Computed values

GGA-PBEsol gives InAlB₂P₄ (space group Pmm2) (remark: doubtful) an electron effective mass of 0.47 m₀.

BEEF-vdW predicts that RbNa₂As (space group R3̄m) has a bulk modulus B0 of 12 GPa.

LDA+SOC predicts that Ta₂WRu (space group Fm3̄m) has a mean atomic volume of 16 Å3/atom.

GGA-PBEsol gives YScCu (space group I4mm) a θD from the mean sound velocity of 296.7 K.

HSE gives SrMgLa₂ (space group Pmm2) a mean atomic volume of 38 Å3/atom.

GGA-PBEsol gives Ta₅V (space group P4/mmm) a bulk modulus B0 of 204 GPa.

r²SCAN gives Hf₂GaSb₃ (space group P4̄m2) (at 3 GPa) (remark: without LO-TO splitting) a highest optical phonon frequency at Γ of 205 cm⁻¹.

r2SCAN+D3(BJ)-ATM gives RbSbO₂ (space group C2/c) (remark: doubtful: it includes the strain energy of another functional's geometry) an E_f of -1.7 eV per atom.

LDA predicts that CaAg₃Ga₂ (space group Cmmm) has a mean atomic volume of 18 Å3/atom.

r2SCAN+SOC predicts that Ir₃In₂Al (space group P4/mmm) ((001)-plane biaxial strain: +1.2%) has an average DOS within approximately ±0.2 eV of the Fermi level of 0.310 states/eV per atom, a strain energy of 3.169 meV/atom and a direction-averaged in-plane stress σip (positive for tension) of 2.738 GPa.

HSE gives CaCdOS (space group P6₃mc) a mean atomic volume of 20 Å3/atom.

HSE predicts that SrZn₂GaSi (space group I4mm) (+2.4% [100] uniaxial strain, lateral dimensions fixed) (remark: without LO-TO splitting) has a highest optical phonon frequency at Γ of 307 cm⁻¹.

HSE predicts that Y₂Ag₂Se₃S (space group Cm) (at 4 GPa) has a computed Eg of 2.4 eV.

r²SCAN gives Rh₂Pt (space group Immm) (remark: without LO-TO splitting) a highest optical phonon frequency at Γ of 188 cm⁻¹.

r²SCAN predicts that La₂YCd₃ (space group P3̄m1) has an E_f of -0.4 eV per atom.

r²SCAN gives BaCd₅ (space group P6/mmm) (fixed BaAg₅ cell) a Drude plasma energy ħω_p averaged over directions of 5.285 eV, a bare in-plane plasma frequency ωp,ab of 4.981 eV, an intraband plasma energy for polarisation parallel to the c axis of 5.846 eV, a directionally averaged resistivity–mean free path product of 15.16 10⁻¹⁶ Ω m², a ρλ figure of merit for basal-plane transport of 16.56 10⁻¹⁶ Ω m² and a ρλ product along [001] of 12.98 10⁻¹⁶ Ω m².

MACE-MPA-0+D3(BJ) (machine-learned potential) gives La₂SeSO₆Cl₂ (space group Pm) a θD from the mean sound velocity of 238.1 K.

r2SCAN+D3(BJ) gives CuSiO3 (space group Pmma) (+3% uniaxial strain along [010]) (remark: not the ground state; doubtful) a frequency of the lowest Γ-point optical mode (negative values denote imaginary frequencies) of 41.57 cm⁻¹.

vdW-DF3-opt2 predicts that Sr₃Al₂SnGe (space group Imm2) has an E_f of -0.6 eV per atom.

HSE predicts that Zr₂P₂O (space group C2/m) has a mean atomic volume of 19 Å3/atom.

r²SCAN gives Ni8Ga (space group I4/mmm) (remark: without LO-TO splitting) a highest optical phonon frequency at Γ of 273 cm⁻¹.

r²SCAN predicts that Ti₂N (space group R3̄m) has an average DOS within approximately ±0.2 eV of the Fermi level of 0.800 states/eV per atom, a mean Fermi speed of 3.076 10⁵ m/s, a Drude plasma energy ħω_p averaged over directions of 4.400 eV, a bare in-plane plasma frequency ωp,ab of 4.181 eV, an intraband plasma energy for polarisation parallel to the c axis of 4.810 eV and a directionally averaged resistivity–mean free path product of 9.025 10⁻¹⁶ Ω m².

r²SCAN predicts that NiSn₂ (space group Fm3̄m) has a mean atomic volume of 20 Å3/atom.

r²SCAN gives Pt₂Au₃ (space group R3̄m) ((0001)-plane biaxial strain: -1%) (remark: without LO-TO splitting) a highest optical phonon frequency at Γ of 156 cm⁻¹.